First-principles data

| Compound | Space group | System | Functional | Formation energy [eV per atom] | experiment |
|---|---|---|---|---|---|
| Cd3ZnSe4 | P-43m | - | HSEsol | -0.8 | - |
| monoclinic Zn10Si9As14P2Te4 | C2 | - | r²SCANh | -0.3 | - |
| orthorhombic TaHfP2 | Imm2 | - | DFT-r2SCAN | -1.1 | - |
| orthorhombic Zr4Mg5Y | Cmmm | - | DFT-r2SCAN | 0.0 | - |
| monoclinic Cs4Si4Te3Se7 | Cc | - | r²SCAN+rVV10 | -0.9 | - |
| Mg2GaSbN4 | Pc | - | DFT-r2SCAN | -0.6 | - |
| triclinic Mo3ZnSe4 | P1 | - | r²SCANh | -0.6 | - |
| tetragonal NiRaO3 | P4mm | - | DFT-r2SCAN | -1.5 | - |
| monoclinic Nb2Hf2C3 | C2/m | - | DFT-r2SCAN | -0.9 | - |
| hexagonal Re2W4CN | P-6m2 | - | DFT-r2SCAN | -0.1 | - |
| monoclinic dicalcium uranate (Ca2UO5) | P21/c | - | DFT-PBEsol | -3.2 | - |
| tetragonal Cu2BaO2 | I41/amd | - | r²SCAN+U | -1.6 | - |
| trigonal SnCsSb | P3m1 | - | DFT-r2SCAN | -0.4 | - |
| orthorhombic BeHf2B3 | Pmm2 | - | DFT-r2SCAN | -0.9 | - |
| trigonal Al2Co2Si | P-3m1 | - | DFT-r2SCAN | -0.5 | - |
| GaSbI6 | R-3 | - | HSE06+D3 | -0.4 | - |
| orthorhombic GaLa2N3 | Pnma | no spin | r²SCANh | -1.3 | - |
| orthorhombic Ta2Zn3Se3 | Pmc21 | - | DFT-r2SCAN | -0.5 | - |
| Ni3N | R-3c | - | DFT-PBEsol | 0.0 | Ni3N (P6322): formation enthalpy 0.81 kJ/mol (298 K) |
| Zn4(NH2)4ClF3 | Cm | - | DFT-r2SCAN | -0.9 | - |
| rhombohedral HgMg13Si7 | R3 | - | DFT-r2SCAN | -0.2 | - |
| IrAl4 | C2/m | - | DFT-r2SCAN | -0.5 | - |
| Ge5P12Se5 | Pm | - | r²SCAN+rVV10 | -0.1 | - |
| orthorhombic BiBe2Au4 | Cmcm | - | DFT-r2SCAN | -0.1 | - |